Computed values

| Crystal | Space group | System | Functional | Remark | Result |
|---|---|---|---|---|---|
| Y₂NiAs₂ (11-20) surface | P6₃/mmc | 6.1 Å film | HSE06 | - | calculated band gap 0.5 eV |
| Ta₁₄WMo | P4/mmm | neutral hydrogen interstitial, 32-atom cell | r²SCAN+D3(BJ)-ATM | - | density of states within about 0.4 eV of the Fermi level 1.091 states/eV per atom |
| TaW₂S₆ | Cm | free-standing 2D crystal, 1 layer | LDA | - | density of states within about 0.2 eV of the Fermi level 0.308 states/eV per atom |
| NiBiTe | Pmn2₁ | aluminum incorporated on the nickel sublattice, 1 in 8 | r²SCAN+rVV10 | - | substitution energy 0.3 eV |
| HfAuAl | P63/mmc | (11-20) surface, 8.9 Å film | PBEsol | - | work function 4.6 eV |
| AsTe | Fm-3m | - | r2SCAN | - | lattice constant a 5.902 Å; density 6.544 g/cm³; mean distance to the nearest neighbour 2.951 Å; mean distance from Te to its 6 nearest neighbours 2.951 Å |
| Sc₂Ni₆Si | - | slab model of the (100) surface, about 8 Å thick (on the ordered crystal's own axes), with Co for the outermost Ni | HSEsol | - | calculated band gap 0.0 eV |
| ZrPtNiPd₃ | R3m | - | LDA | - | density of states within about 0.4 eV of the Fermi level 0.804 states/eV per atom |
| In₂AlF₆ (010) surface | C2/m | 7.2 Å film | LDA | - | density of states within about 0.2 eV of the Fermi level 0.061 states/eV per atom |
| ScHf₂N₃ (10-10) surface | P-3m1 | 8.2 Å film | r2SCAN | - | mean distance to the nearest neighbour 2.091 Å; distance between the film's outermost nuclei 7.083 Å; shortest distance between two atoms 1.951 Å |
| Cu₄Al₃ | R3m | - | HSE06 | doubtful: it includes the strain energy of another functional's geometry | energy of formation -0.1 eV/atom |
| Ti₄Fe (101) surface | I4/m | 11.0 Å film | PBEsol | - | density of states within about 0.2 eV of the Fermi level 1.177 states/eV per atom |
| BaPdP | I4₁md | - | MACE-MPA-0 (machine-learned potential) | - | lowest optical phonon at the zone centre (negative if imaginary) 67.70 cm⁻¹ |
| Mn₆CN₂ | P-31m | neutral hydrogen interstitial, 27-atom cell, from the pure elements | r2SCAN | - | defect formation energy 0.2 eV |
| Mn₂Fe₃Ni₃ | P4mm | - | PBEsol | doubtful: the cells may be in different spin or electronic states, so their differences needn't come from the stated change | net moment 0.2 μB/atom |
| RhCo₂Ni (110) surface | P4mm | 5.4 Å film | rMS-RPBEl | - | work function 4.5 eV |